Calculated properties

compound; case; functional; remark; rising-edge energy at 0.25 Mb in the O K-edge absorption spectrum [eV]; E_centroid (O K-edge XAS, 528–548 eV) [eV]; position of the 1st of 3 absorption peaks at the O K edge [eV]; O K-edge XAS peak position (peak 2 of 3) [eV]; O K-edge XAS peak energy E_peak (3rd of 3) [eV]
a-InGaZnO4; "O atom (of a hydroxyl; neighbours In at 2.14 Å (which has 6 O), Zn at 2.21 Å (6 O); H at 0.981 Å; 0.98 Å from the defect) at interstitial H (charge +1; as a hydroxyl; nearest metals Zn at 2.5 Å, Zn at 2.5 Å, In at 2.6 Å, In at 2.8 Å and In at 3.1 Å), 1 eV smearing, energy calibration from the experimental ZnO peak position"; r2SCAN with a full core hole; "such values missed their lab check; a learned potential made the glass; includes a lasting rearrangement of the glass"; 532.36; 538.97; 533.5; 535.8; 538.4